Computed values

PbMnO3 (Fd-3m)
functional: r²SCAN+U+rVV10
V/N: 12.3 A^3/atom

Y2Si5 (Pmmn)
functional: r²SCAN
V/N: 19.6 A^3/atom

Zr3VB8 (P6/mmm)
functional: r²SCAN
V/N: 9.6 A^3/atom

Sr5La2Sc2Ti4V2Sb2O17 (I4/mmm)
functional: r²SCAN
V/N: 14.4 A^3/atom